Computed values

CrGaO₃ in C2/c by Boltzmann equation in r²SCAN+U -> coherence fraction κC/κL at 600 K (r2SCAN+U, BTE) 3.88 %, mean fractional linewidth ⟨Γ/ω⟩ at T = 600 K from the r2SCAN+U phonon Boltzmann equation 1.34 %
Ta₂Ni₄O₉ in P3̄c1 by Boltzmann equation in r²SCAN+U -> coherence fraction κC/κL at 600 K (r2SCAN+U, BTE) 15.78 %, mean fractional linewidth ⟨Γ/ω⟩ at T = 600 K from the r2SCAN+U phonon Boltzmann equation 4.87 %
NbCrCaSrO₆ in Pc by Boltzmann equation in r²SCAN+U -> coherence fraction κC/κL at 600 K (r2SCAN+U, BTE) 32.31 %, mean fractional linewidth ⟨Γ/ω⟩ at T = 600 K from the r2SCAN+U phonon Boltzmann equation 4.89 %
LaAl₃B₄O₁₂ in R32 by Boltzmann equation in r²SCAN+U -> coherence fraction κC/κL at 600 K (r2SCAN+U, BTE) 20.07 %, κL,max/κL,min at 600 K from the r²SCAN+U phonon BTE 1.15, lattice thermal conductivity along the least conductive direction at 600 K (BTE, r2SCAN+U) 4.45 W m⁻¹ K⁻¹, mean fractional linewidth ⟨Γ/ω⟩ at T = 600 K from the r2SCAN+U phonon Boltzmann equation 2.43 %, mean phonon thermal conductivity κph at 600 K calculated using r2SCAN with a Hubbard U correction 4.90 W m⁻¹ K⁻¹